| crystal | symmetry | case | functional | density of states N(E) averaged over approximately E<sub>F</sub> ± 0.4 eV [states/eV per atom] | spin polarisation near the Fermi level [%] | net spin magnetic moment per cell [Bohr magnetons] | maximum local spin moment [Bohr magnetons] |
|---|---|---|---|---|---|---|---|
| V2TaTiC4 | P2/c | Cr substituting for V (site 2 of 2), 25% Cr | DFT (PBE) | 0.438 | 3.45 | 1.287 | 1.227 |